Calculations on monazite-type BiPO4 (P21/c) with DFT (r2SCAN) yield a modulus of rigidity of 49 GPa and a Young's modulus of 128 GPa.
With r2SCAN+rVV10, we obtain for HgZn6Ga2S9Cl2 (Imm2, orthorhombic) a modulus of rigidity of 17 GPa and a Young's modulus of 44 GPa.